r2SCAN meta-GGA run on TaNb14Al (space group P4/mmm) finished: plasma frequency = 5.67 eV, rms Fermi velocity = 4.32 ×10⁵ m/s, resistivity times mean free path = 6.97 ×10⁻¹⁶ Ω m², lowest plasma frequency = 5.64 eV, highest plasma frequency = 5.73 eV, resistivity times mean free path along best axis = 6.80 ×10⁻¹⁶ Ω m²
r2SCAN+rVV10 run on SrPtSb2 (space group P21/m) finished: plasma frequency = 4.26 eV, rms Fermi velocity = 7.88 ×10⁵ m/s, resistivity times mean free path = 22.6 ×10⁻¹⁶ Ω m², lowest plasma frequency = 2.52 eV, highest plasma frequency = 5.43 eV, resistivity times mean free path along best axis = 15.3 ×10⁻¹⁶ Ω m²
r2SCAN+rVV10 run on La4GeAsN (space group Cmcm) finished: plasma frequency = 2.38 eV, rms Fermi velocity = 3.30 ×10⁵ m/s, resistivity times mean free path = 31.7 ×10⁻¹⁶ Ω m², lowest plasma frequency = 1.47 eV, highest plasma frequency = 2.77 eV, resistivity times mean free path along best axis = 24.8 ×10⁻¹⁶ Ω m²
r2SCAN meta-GGA run on Y2Rh2Zn (space group C2/c) finished: plasma frequency = 2.90 eV, rms Fermi velocity = 3.51 ×10⁵ m/s, resistivity times mean free path = 22.1 ×10⁻¹⁶ Ω m², lowest plasma frequency = 2.74 eV, highest plasma frequency = 3.19 eV, resistivity times mean free path along best axis = 18.5 ×10⁻¹⁶ Ω m²
r2SCAN meta-GGA run on Au9Ga2Bi (space group P6/mmm) finished: plasma frequency = 5.30 eV, rms Fermi velocity = 8.86 ×10⁵ m/s, resistivity times mean free path = 16.2 ×10⁻¹⁶ Ω m², lowest plasma frequency = 5.23 eV, highest plasma frequency = 5.34 eV, resistivity times mean free path along best axis = 15.9 ×10⁻¹⁶ Ω m²
r2SCAN meta-GGA run on Y3Au4Ge2 (space group C2/m) finished: plasma frequency = 2.97 eV, rms Fermi velocity = 5.17 ×10⁵ m/s, resistivity times mean free path = 32.3 ×10⁻¹⁶ Ω m², lowest plasma frequency = 2.48 eV, highest plasma frequency = 3.37 eV, resistivity times mean free path along best axis = 26.1 ×10⁻¹⁶ Ω m²
r2SCAN meta-GGA run on Rh4CuGa3 (space group R-3m) finished: plasma frequency = 5.04 eV, rms Fermi velocity = 6.25 ×10⁵ m/s, resistivity times mean free path = 12.9 ×10⁻¹⁶ Ω m², lowest plasma frequency = 4.50 eV, highest plasma frequency = 5.29 eV, resistivity times mean free path along best axis = 12.1 ×10⁻¹⁶ Ω m²
r2SCAN meta-GGA run on BaCaAgZn (space group Amm2) finished: plasma frequency = 3.52 eV, rms Fermi velocity = 4.65 ×10⁵ m/s, resistivity times mean free path = 20.0 ×10⁻¹⁶ Ω m², lowest plasma frequency = 2.73 eV, highest plasma frequency = 3.98 eV, resistivity times mean free path along best axis = 16.9 ×10⁻¹⁶ Ω m²
r2SCAN+U run on BiMn2PtO8 (space group Cmmm) finished: plasma frequency = 2.02 eV, rms Fermi velocity = 4.34 ×10⁵ m/s, resistivity times mean free path = 54.6 ×10⁻¹⁶ Ω m², lowest plasma frequency = 1.52 eV, highest plasma frequency = 2.30 eV, resistivity times mean free path along best axis = 39.7 ×10⁻¹⁶ Ω m²
r2SCAN meta-GGA run on Au11In9 (space group C2/m) finished: plasma frequency = 5.54 eV, rms Fermi velocity = 9.36 ×10⁵ m/s, resistivity times mean free path = 15.7 ×10⁻¹⁶ Ω m², lowest plasma frequency = 4.96 eV, highest plasma frequency = 6.23 eV, resistivity times mean free path along best axis = 12.9 ×10⁻¹⁶ Ω m²
r2SCAN meta-GGA run on Hf3V8Mo (space group P3m1) finished: plasma frequency = 2.43 eV, rms Fermi velocity = 1.48 ×10⁵ m/s, resistivity times mean free path = 13.5 ×10⁻¹⁶ Ω m², lowest plasma frequency = 2.25 eV, highest plasma frequency = 2.51 eV, resistivity times mean free path along best axis = 12.6 ×10⁻¹⁶ Ω m²
r2SCAN+rVV10 run on La4As3Se (space group Pmmm) finished: plasma frequency = 3.28 eV, rms Fermi velocity = 6.73 ×10⁵ m/s, resistivity times mean free path = 31.2 ×10⁻¹⁶ Ω m², lowest plasma frequency = 3.21 eV, highest plasma frequency = 3.38 eV, resistivity times mean free path along best axis = 29.8 ×10⁻¹⁶ Ω m²
r2SCAN meta-GGA run on Ba3Mg7In2 (space group P2/m) finished: plasma frequency = 3.12 eV, rms Fermi velocity = 4.45 ×10⁵ m/s, resistivity times mean free path = 24.2 ×10⁻¹⁶ Ω m², lowest plasma frequency = 2.22 eV, highest plasma frequency = 3.49 eV, resistivity times mean free path along best axis = 18.4 ×10⁻¹⁶ Ω m²
r2SCAN meta-GGA run on LaZn3Ga (space group I4mm) finished: plasma frequency = 5.39 eV, rms Fermi velocity = 7.70 ×10⁵ m/s, resistivity times mean free path = 13.6 ×10⁻¹⁶ Ω m², lowest plasma frequency = 5.32 eV, highest plasma frequency = 5.53 eV, resistivity times mean free path along best axis = 13.3 ×10⁻¹⁶ Ω m²
r2SCAN meta-GGA run on Fe4CoSiB2 (space group I4/mcm) finished: plasma frequency = 3.83 eV, rms Fermi velocity = 2.82 ×10⁵ m/s, resistivity times mean free path = 12.3 ×10⁻¹⁶ Ω m², lowest plasma frequency = 3.78 eV, highest plasma frequency = 3.94 eV, resistivity times mean free path along best axis = 11.1 ×10⁻¹⁶ Ω m²
r2SCAN meta-GGA run on Sr2LaGe6 (space group P6/mmm) finished: plasma frequency = 4.48 eV, rms Fermi velocity = 7.20 ×10⁵ m/s, resistivity times mean free path = 18.4 ×10⁻¹⁶ Ω m², lowest plasma frequency = 3.53 eV, highest plasma frequency = 4.89 eV, resistivity times mean free path along best axis = 16.1 ×10⁻¹⁶ Ω m²